Computed values

At the PET-OMat-S+D3(BJ) (machine-learned potential) level, Cu2H2OS (space group Pm) (-2.4% uniaxial strain along [010]) (remark: doubtful: it relaxed to a cell whose proportions differ from the given one's by over 8%) shows a mean atomic volume of 10.6 Å^3/atom.
At the DFT-PBE level, orthorhombic Al₂GaAs₃ (space group No. 44) shows a mean atomic volume of 23.7 Å^3/atom.
At the DFT-PBEsol level, tetragonal TaTiC₂ (space group No. 123) (uniaxial strain ∥ [100]: +0.8%) shows a mean atomic volume of 10.5 Å^3/atom.
At the PBE+D3(BJ) level, TiMoTe4 (space group P21/m) (-1.5% biaxial strain in the (001) plane) shows a mean atomic volume of 24.6 Å^3/atom.
According to DFT-PBE, orthorhombic V₈CrAu₂Al (space group No. 47) has a mean atomic volume of 14.1 Å^3/atom.
At the MACE-MPA-0 (machine-learned potential) level, trigonal Al₂InGaO₆ (space group No. 164) shows a mean atomic volume of 10.5 Å^3/atom.
At the DFT-r2SCAN level, Sc2AlN3 (space group Immm) shows a mean atomic volume of 10.4 Å^3/atom.
According to MACE-MPA-0 (machine-learned potential), MgZnGa4O8 (space group F-43m) has a mean atomic volume of 10.8 Å^3/atom.